We ran LDA on ordered Mg0.25Cd0.5Zn0.25S (space group P3m1, no. 156) (uniaxial [11-20] strain of +0.8%) and found that its directional harmonic mean hole mass ⟨1/mh*⟩⁻¹ is 0.448 m_0.